r²SCAN gives Ta3SiC in Cmcm, #63 a stiffness matrix element C44 of 130 GPa, a stiffness matrix element C55 of 158 GPa and a stiffness matrix element C66 of 178 GPa. r²SCAN gives SnB4O7 in Pmn21 a stiffness matrix element C11 of 298 GPa, a stiffness matrix element C12 of 69.7 GPa, a stiffness matrix element C13 of 52.5 GPa, a stiffness matrix element C22 of 332 GPa, a stiffness matrix element C23 of 45.1 GPa and a stiffness matrix element C33 of 353 GPa. r²SCAN+U gives NaFeAsO4F in C2/c, #15 a stiffness matrix element C46 of 7.4 GPa. r²SCAN predicts that GaScTeO6 in P-31c, #163 has a stiffness matrix element C11 of 339 GPa, a stiffness matrix element C12 of 147 GPa, a stiffness matrix element C13 of 112 GPa, a stiffness matrix element C33 of 227 GPa, a stiffness matrix element C44 of 103 GPa and a stiffness matrix element C15 of 14.4 GPa. r²SCAN+rVV10 gives Bi2AuSb2 in C2/m, #12 a stiffness matrix element C44 of 51.0 GPa, a stiffness matrix element C55 of 19.9 GPa, a stiffness matrix element C66 of 12.1 GPa, a stiffness matrix element C15 of -23.7 GPa, a stiffness matrix element C25 of 15.6 GPa and a stiffness matrix element C35 of 11.0 GPa. r²SCAN+rVV10 gives Ca2SrBa3Te6 in C2/m, #12 a stiffness matrix element C44 of 35.1 GPa, a stiffness matrix element C55 of 18.1 GPa, a stiffness matrix element C66 of 15.8 GPa, a stiffness matrix element C15 of 8.5 GPa, a stiffness matrix element C25 of -4.8 GPa and a stiffness matrix element C35 of -4.7 GPa. r²SCAN predicts that In4Au2CaSr in Amm2, #38 has a stiffness matrix element C11 of 86.5 GPa, a stiffness matrix element C12 of 54.0 GPa, a stiffness matrix element C13 of 29.2 GPa, a stiffness matrix element C22 of 107 GPa, a stiffness matrix element C23 of 38.5 GPa and a stiffness matrix element C33 of 96.9 GPa. r²SCAN+rVV10 gives BaSbTe3 in P2_12_12_1, #19 a stiffness matrix element C11 of 35.1 GPa, a stiffness matrix element C12 of 15.7 GPa, a stiffness matrix element C13 of 23.5 GPa, a stiffness matrix element C22 of 50.8 GPa, a stiffness matrix element C23 of 23.1 GPa and a stiffness matrix element C33 of 52.6 GPa. r²SCAN predicts that Ba2CaB2O6 in C2/m, #12 has a stiffness matrix element C46 of 9.1 GPa. r²SCAN+rVV10 gives MnNa2Ge2Se6 in I4/mcm, #140 a stiffness matrix element C11 of 29.7 GPa, a stiffness matrix element C12 of 17.2 GPa, a stiffness matrix element C13 of 8.1 GPa, a stiffness matrix element C33 of 75.0 GPa, a stiffness matrix element C44 of 7.7 GPa and a stiffness matrix element C66 of 16.7 GPa. r²SCAN gives NiCo2Ge2 in Pmma, #51 a stiffness matrix element C44 of 108 GPa, a stiffness matrix element C55 of 60.5 GPa and a stiffness matrix element C66 of 111 GPa. r²SCAN+U gives ScMoO4 in Pbcn a stiffness matrix element C11 of 242 GPa, a stiffness matrix element C12 of 151 GPa, a stiffness matrix element C13 of 144 GPa, a stiffness matrix element C22 of 255 GPa, a stiffness matrix element C23 of 126 GPa and a stiffness matrix element C33 of 328 GPa. r²SCAN gives TaTi5C5 in C2/m, #12 a stiffness matrix element C44 of 155 GPa, a stiffness matrix element C55 of 174 GPa, a stiffness matrix element C66 of 159 GPa, a stiffness matrix element C15 of -9.5 GPa, a stiffness matrix element C25 of 3.0 GPa and a stiffness matrix element C35 of 6.9 GPa. r²SCAN+rVV10 predicts that ZrCu2Ba2Se5 in C2/m, #12 has a stiffness matrix element C44 of 26.8 GPa, a stiffness matrix element C55 of 31.4 GPa, a stiffness matrix element C66 of 38.9 GPa, a stiffness matrix element C15 of 2.3 GPa, a stiffness matrix element C25 of 1.0 GPa and a stiffness matrix element C35 of -1.5 GPa. r²SCAN+rVV10 gives C10H8CoN2O6V2 in P-1, #2 a stiffness matrix element C45 of -1.4 GPa, a stiffness matrix element C46 of -1.1 GPa and a stiffness matrix element C56 of 2.0 GPa. r²SCAN+rVV10 gives BiLa4Te2S in P2/m, #10 a stiffness matrix element C46 of 24.5 GPa. r²SCAN+rVV10 predicts that C5H12AlN in P2_1/c, #14 has a stiffness matrix element C11 of 23.5 GPa, a stiffness matrix element C12 of 2.7 GPa, a stiffness matrix element C13 of 6.4 GPa, a stiffness matrix element C22 of 20.8 GPa, a stiffness matrix element C23 of 4.6 GPa and a stiffness matrix element C33 of 18.6 GPa. r²SCAN predicts that elpasolite ScNaCs2F6 has a stiffness matrix element C11 of 63.7 GPa, a stiffness matrix element C12 of 29.6 GPa and a stiffness matrix element C44 of 25.4 GPa. r²SCAN gives BiLaO3 in R-3, #148 a stiffness matrix element C11 of 127 GPa, a stiffness matrix element C12 of 81.9 GPa, a stiffness matrix element C13 of 20.7 GPa, a stiffness matrix element C33 of 56.8 GPa, a stiffness matrix element C44 of 30.1 GPa and a stiffness matrix element C14 of -10.4 GPa. r²SCAN predicts that CdAg4Ge2S7 in Cc, #9 has a stiffness matrix element C46 of 0.5 GPa. r²SCAN gives LaCa2GeN in P4/mmm, #123 a stiffness matrix element C11 of 143 GPa, a stiffness matrix element C12 of 29.5 GPa, a stiffness matrix element C13 of 31.3 GPa, a stiffness matrix element C33 of 157 GPa, a stiffness matrix element C44 of 50.9 GPa and a stiffness matrix element C66 of 57.1 GPa. r²SCAN predicts that AlAu4La in Cmmm, #65 has a stiffness matrix element C11 of 150 GPa, a stiffness matrix element C12 of 82.0 GPa, a stiffness matrix element C13 of 99.2 GPa, a stiffness matrix element C22 of 183 GPa, a stiffness matrix element C23 of 89.9 GPa and a stiffness matrix element C33 of 179 GPa. r²SCAN gives Cu6InAl6 in Immm a stiffness matrix element C44 of 25.2 GPa, a stiffness matrix element C55 of 44.3 GPa and a stiffness matrix element C66 of 35.1 GPa. r²SCAN gives KEu(SO4)2·H2O in P2_1/c, #14 a stiffness matrix element C11 of 76.0 GPa, a stiffness matrix element C12 of 28.6 GPa, a stiffness matrix element C13 of 29.4 GPa, a stiffness matrix element C22 of 25.6 GPa, a stiffness matrix element C23 of 22.2 GPa and a stiffness matrix element C33 of 66.6 GPa.